Computed values

Formula & Case & Theory & Minimum Pt–Pt distance within the cluster [Å] & Nearest-neighbour distance to surface Rh [Å] & Q$_{Bader}$ of the cluster [e] & Total Hirshfeld spin moment of the cluster [μ_B] & E$_{adh}$, frozen free-cluster reference (positive = bound) [eV] \\
\hline
a 6-atom Pt cluster on Rh(111) & lowest flat-lying form & DFT-PBEsol & 2.60 & 2.58 & -0.80 & 0.0 & 15.01 \\